{"compound": "iridium in place of an tungsten atom in amorphous Ru46W28N26", "system": "averaged over sites", "method": "RPBE on r2SCAN geometries", "remark": "not checked against measurements; a learned potential made the glass; some hops end in hardly any well; only 2 sites gave a value; sites were chosen for an easy hop of the host's atom", "barrier to hop into a neighbouring W vacancy [eV]": 1.29, "activation energy of the vacancy hop relative to W's own (barrier difference less binding) [eV]": 0.07}
{"compound": "tantalum in place of an tungsten atom in amorphous W2N", "system": "averaged over sites", "method": "r2SCAN meta-GGA", "remark": "not checked against measurements; a learned potential made the glass; some hops don't start from their lowest state; sites were chosen for an easy hop of the host's atom", "barrier to hop into a neighbouring W vacancy [eV]": 1.23}
{"compound": "Ag on W's site in amorphous WN", "system": "mean over sites", "method": "r2SCAN meta-GGA", "remark": "not checked against measurements; a learned potential made the glass; only 2 sites gave a value; sites were chosen for an easy hop of the host's atom", "barrier to hop into a neighbouring W vacancy [eV]": 0.09}
{"compound": "yttrium in place of an tungsten atom in amorphous WN", "system": "averaged over sites", "method": "r2SCAN meta-GGA", "remark": "not checked against measurements; a learned potential made the glass; only 2 sites gave a value; sites were chosen for an easy hop of the host's atom", "barrier to hop into a neighbouring W vacancy [eV]": 0.28, "activation energy of the vacancy hop relative to W's own (barrier difference less binding) [eV]": -1.18}
{"compound": "boron in place of an tungsten atom in amorphous W2N", "system": "averaged over sites", "method": "r2SCAN meta-GGA", "remark": "not checked against measurements; a learned potential made the glass; some hops end in hardly any well; some hops don't start from their lowest state; sites were chosen for an easy hop of the host's atom", "barrier to hop into a neighbouring W vacancy [eV]": 1.71}
{"compound": "Au on W's site in amorphous W2N", "system": "mean over sites", "method": "RPBE on r2SCAN geometries", "remark": "not checked against measurements; a learned potential made the glass; some hops end in hardly any well; only 2 sites gave a value; sites were chosen for an easy hop of the host's atom", "barrier to hop into a neighbouring W vacancy [eV]": 0.34, "activation energy of the vacancy hop relative to W's own (barrier difference less binding) [eV]": -1.25}
{"compound": "Hf on W's site in amorphous W2N", "system": "mean over sites", "method": "RPBE on r2SCAN geometries", "remark": "not checked against measurements; a learned potential made the glass; some hops don't start from their lowest state; sites were chosen for an easy hop of the host's atom", "barrier to hop into a neighbouring W vacancy [eV]": 0.74}
{"compound": "aluminum in place of an tungsten atom in amorphous WSi2", "system": "averaged over sites", "method": "PBEsol on r2SCAN geometries", "remark": "not checked against measurements; a learned potential made the glass; sites were chosen for an easy hop of the host's atom", "barrier to hop into a neighbouring W vacancy [eV]": 0.67}